First-principles data

[revPBE] KNaH₂Se₂ in Pm, monoclinic: CBM effective mass = 0.32 mₑ
[PBEsol] InBN₂ in R3m, rhombohedral, pressurized to 10 GPa: CBM effective mass = 0.20 mₑ